## Si5CGe4 (I-4m2, no. 119)
r²SCAN+SOC results
volume: 18.7 Å³/atom